DFT results

When KP (P2₁2₁2₁) is calculated with r²SCAN, the bulk modulus is 21 GPa.